Computed values

Formula  Symmetry  Case  Method  Remark  Transverse ordinary magnetoresistance Δρ/ρ0 (three-axis mean, B × mean free path = 100 T·nm) [%]  Transverse ordinary magnetoresistance Δρ/ρ0 (three-axis mean, B × mean free path = 1000 T·nm) [%]  Longitudinal orbital magnetoresistance Δρ/ρ at Bℓ = 100 T nm, averaged over three axes [%]  Longitudinal orbital magnetoresistance Δρ/ρ at Bℓ = 1000 T nm, averaged over three axes [%]
tetragonal Pd5AgP  P4/mmm, tetragonal  r2SCAN structure  r2SCAN + Boltzmann transport with a constant mean free path  not checked against measurements  1.4  54  0.37  8.4
orthorhombic BaPb  Cmcm, orthorhombic  r2SCAN structure, axes c < a < b  PBEsol + Boltzmann transport with a constant mean free path  not checked against measurements  1.3  71  0.39  8.4
tetragonal La3Ta2N6  I4/mmm, tetragonal  r2SCAN structure  r2SCAN + SOC + Boltzmann transport with a constant mean free path  not checked against measurements  1.1  47  0.35  7.0
orthorhombic Y3Os8B6  Fmmm, orthorhombic  r2SCAN structure, axes a < b < c  HSE06 + Boltzmann transport with a constant mean free path  not checked against measurements  2.6  61  1.2  22
orthorhombic Nb3B4  Immm, orthorhombic  r2SCAN structure, axes a < b < c  HSE06 + Boltzmann transport with a constant mean free path  not checked against measurements  1.7  39  0.96  18
bcc barium  -  r2SCAN structure  PBEsol + Boltzmann transport with a constant mean free path  not checked against measurements; the structure isn't fully relaxed  0.70  38  0.52  19
hexagonal Lu3NiGa5  P-62m, hexagonal  r2SCAN structure  r2SCAN + Boltzmann transport with a constant mean free path  not checked against measurements  2.5  70  0.99  18
tetragonal LaCu2Ge2  I4/mmm, tetragonal  r2SCAN structure  PBEsol + Boltzmann transport with a constant mean free path  not checked against measurements  1.0  29  0.60  19
cubic Ta3Ni2Si  Fd-3m, cubic  r2SCAN structure  HSE06 + Boltzmann transport with a constant mean free path  not checked against measurements  5.8  110  3.8  44
orthorhombic YCd3  Cmcm, orthorhombic  r2SCAN structure, axes c < a < b  LAK + Boltzmann transport with a constant mean free path  not checked against measurements  2.1  56  0.91  17
MgGa2  P63/mmc  r2SCAN structure  r2SCAN + SOC + Boltzmann transport with a constant mean free path  not checked against measurements  2.0  58  0.53  11
hexagonal LiCaPb  P-6m2, hexagonal  r2SCAN structure  r2SCAN + Boltzmann transport with a constant mean free path  not checked against measurements  1.3  36  0.27  3.2
orthorhombic LaPd  Cmcm, orthorhombic  r2SCAN structure, axes a < c < b  PBEsol + Boltzmann transport with a constant mean free path  not checked against measurements  1.3  30  0.72  18
YNiAl  P-62m  r2SCAN structure  HSE06 + Boltzmann transport with a constant mean free path  not checked against measurements  1.9  50  0.93  21
LuRe2  P63/mmc  r2SCAN structure  LAK + Boltzmann transport with a constant mean free path  not checked against measurements  1.7  44  0.64  10
rhombohedral La2CCl  R-3m, rhombohedral  r2SCAN structure  r2SCAN + SOC + Boltzmann transport with a constant mean free path  not checked against measurements  0.30  17  0.12  5.8